(103)-oriented T2-phase Nb₅GeB₂ surface by r²SCAN -> γ_surf 2.75 J/m^2
TaTiSi (space group #69) by r²SCAN -> r2SCAN resistivity of a square wire of width 8 nm at 300 K 23.8 μΩ·cm
Dy2Ge2O7 (space group C2/m) by HSE (remark: without LO-TO splitting) -> highest Γ-point phonon frequency 973 1/cm
AuNa₂Sb (space group #63) by strained cells' stresses (r2SCAN) -> AMSET input longitudinal modulus 48 GPa